When a Ga atom (bonded to 3 O at 1.78 to 1.81 Å and 1 F at 1.95 Å; bonded to the added F; 0.5 Å into the β-Ga2O3 from the interface) at an O vacancy with added F (charge +1; 1.1 Å into the β-Ga2O3 from the interface) in a stack of β-Ga2O3(-201) capped with amorphous Al2O3 is calculated with DFT-HSE06 (remark: one small model of the interface; the glass has partly ordered), the intrinsic-atomic-orbital (IAO) charge of Ga (ground state) is 1.20 e.
We ran DFT-HSE06 on a Ga atom (bonded to 5 O at 1.84 to 2.11 Å; 6.9 Å into the amorphous InGaZnO4 from the interface) in a stack of a-HfO2/a-InGaZnO4 stack (remark: one small model of the interface) and found that its intrinsic-atomic-orbital (IAO) charge of Ga (ground state) is 1.06 e.
When a Ga atom (bonded to 3 O at 1.78 to 1.95 Å and 1 N at 1.93 Å; bonded to the added N; 4.1 Å into the amorphous InGaZnO4 from the interface) at an O vacancy with added N (charge +2; spin moment 1 μB; 2.6 Å into the amorphous InGaZnO4 from the interface) in a stack of a-Al2O3/a-InGaZnO4 stack is calculated with DFT-HSE06 (remark: one small model of the interface; includes a wider rearrangement of the stack; atoms move off their sites), the intrinsic-atomic-orbital (IAO) charge of Ga (ground state) is 0.99 e.
We ran DFT-HSE06 on a Ga atom (bonded to 3 O at 1.85 to 1.98 Å and 1 Zn at 2.48 Å; 5.2 Å from the defect's centre; 1.1 Å into the amorphous In3GaZn2O8 from the interface) at an O vacancy with added H (charge +1; 0.4 Å into the amorphous HfO2 from the interface) in a stack of amorphous HfO2 on amorphous In3GaZn2O8 (remark: one small model of the interface; atoms move off their sites; the passivant doesn't stay bonded at the defect) and found that its intrinsic-atomic-orbital (IAO) charge of Ga (ground state) is 0.31 e.
We ran DFT-HSE06 on a Ga atom (bonded to 4 N at 1.94 to 1.97 Å; 3.4 Å from the defect's centre; 3.9 Å into the GaN from the interface at the N face (000-1) of GaN) at interstitial H (charge +1; 5.2 Å into the GaN from the interface at the N face (000-1) of GaN) in a stack of SiO2 on the polar faces of GaN (remark: one small model of the interface) and found that its intrinsic-atomic-orbital (IAO) charge of Ga (ground state) is 0.86 e.
When a Ga atom (bonded to 4 O at 1.83 to 1.95 Å; 2.5 Å from the defect's centre; 5.1 Å into the amorphous InGa3Zn2O8 from the interface) at an O vacancy (charge 0; 4.1 Å into the amorphous InGa3Zn2O8 from the interface) in a stack of amorphous HfO2 on amorphous InGa3Zn2O8 is calculated with DFT-HSE06 (remark: one small model of the interface; includes a wider rearrangement of the stack), the intrinsic-atomic-orbital (IAO) charge of Ga (ground state) is 1.03 e.
When a Ga atom (bonded to 2 O at 1.82 to 1.88 Å and 2 As at 2.39 to 2.42 Å; 0.8 Å into the GaAs from the interface) in a stack of HfO2 on the Ga-terminated GaAs(001) surface is calculated with DFT-HSE06 (remark: one small model of the interface), the intrinsic-atomic-orbital (IAO) charge of Ga (ground state) is 0.62 e.
When a Ga atom (bonded to 3 N at 1.94 Å; 2.0 Å from the defect's centre; 6.0 Å into the Al0.25Ga0.75N from the interface at the Ga face (0001) of Al0.25Ga0.75N) at an N vacancy (charge +1; 6.1 Å into the Al0.25Ga0.75N from the interface at the N face (000-1) of Al0.25Ga0.75N) in a stack of (0001) Al0.25Ga0.75N capped with Al2O3 is calculated with DFT-HSE06 (remark: one small model of the interface; the glass has partly ordered), the intrinsic-atomic-orbital (IAO) charge of Ga (ground state) is 0.68 e.
We ran DFT-HSE06 on a Ga atom (bonded to 1 H at 1.54 Å and 3 N at 1.96 to 1.97 Å; 0.9 Å into the GaN from the interface at the Ga face (0001) of GaN) in a stack of Al2O3 on GaN(0001) (remark: one small model of the interface; the glass has partly ordered) and found that its intrinsic-atomic-orbital (IAO) charge of Ga (ground state) is 0.66 e.
When a Ga atom (bonded to 3 As at 2.39 to 2.42 Å; 3.1 Å from the defect's centre; 6.1 Å into the In0.5Ga0.5As from the interface) at an As vacancy (charge +1; 7.9 Å into the In0.5Ga0.5As from the interface) in a stack of Al2O3 film on a cation-terminated (001) In0.5Ga0.5As substrate is calculated with DFT-HSE06 (remark: one small model of the interface; the alloy is an ordered stand-in), the intrinsic-atomic-orbital (IAO) charge of Ga (ground state) is 0.22 e.
We ran DFT-HSE06 on a Ga atom (bonded to 3 N at 1.96 to 2.00 Å; 1.9 Å from the defect's centre; 1.6 Å into the GaN from the interface at the N face (000-1) of GaN) at an N vacancy (charge 0; spin moment 1 μB; 0.9 Å into the GaN from the interface at the N face (000-1) of GaN) in a stack of coherent epitaxial film of Al0.25Ga0.75N on the (0001) surface of GaN (remark: one small model of the interface; the alloy is an ordered stand-in) and found that its intrinsic-atomic-orbital (IAO) charge of Ga (ground state) is 0.60 e.
When a Ga atom (bonded to 4 O at 1.83 to 1.88 Å; 5.3 Å into the β-Ga2O3 from the interface) in a stack of β-Ga2O3(010) capped with amorphous SiO2 is calculated with DFT-HSE06 (remark: one small model of the interface), the intrinsic-atomic-orbital (IAO) charge of Ga (ground state) is 1.15 e.
We ran DFT-HSE06 on a Ga atom (bonded to 5 O at 1.83 to 2.17 Å; 6.5 Å into the amorphous InGaZnO4 from the interface) in a stack of a-SiO2/a-InGaZnO4 stack (remark: one small model of the interface) and found that its intrinsic-atomic-orbital (IAO) charge of Ga (ground state) is 1.08 e.
We ran DFT-HSE06 on a Ga atom (bonded to 3 N at 1.86 to 1.88 Å; 0.0 Å from the defect's centre; 1.1 Å into the GaN from the interface at the Ga face (0001) of GaN) at a Ga dangling bond (backed by three N) (charge +1; 1.1 Å into the GaN from the interface at the Ga face (0001) of GaN) in a stack of Si3N4/GaN system (polar GaN orientations) (remark: one small model of the interface) and found that its intrinsic-atomic-orbital (IAO) charge of Ga (ground state) is 0.93 e.
When a Ga atom (bonded to 4 P at 2.39 Å; 7.8 Å into the In0.5Ga0.5P from the interface) in a stack of coherent epitaxial film of In0.5Ga0.5P on the (001) surface of GaAs is calculated with DFT-HSE06 (remark: one small model of the interface; the alloy is an ordered stand-in), the intrinsic-atomic-orbital (IAO) charge of Ga (ground state) is 0.16 e.
We ran DFT-HSE06 on a Ga atom (bonded to 5 O at 1.94 to 2.06 Å; 0.7 Å into the amorphous Al2O3 from the interface) in a stack of a-Al2O3/a-InGa3Zn2O8 stack (remark: one small model of the interface) and found that its intrinsic-atomic-orbital (IAO) charge of Ga (ground state) is 1.15 e.